trigonal NbSn₂S₆ (P3̄m1) by PBE+D3(BJ) → a-axis lattice constant 3.557 Å, unit cell dimension c 17.29 Å
cubic Si₄GeC₃ (P4̄3m), phosphorus incorporated on the germanium sublattice, site fraction 1/4 by DFT (PBE) → a-axis lattice constant 4.672 Å, mean distance between the dopant and its 4 nearest neighbours 2.199 Å, change in average atomic volume -1.644 %